When the tin telluride SnTe$_2$ (P$\bar{3}$m1) is calculated with vdW-DF-cx, the volume is 31 Å³/atom.
When the scandium cobalt carbide ScCo$_3$C (Pm$\bar{3}$m) is calculated with DFT-r2SCAN, the volume is 11 Å³/atom.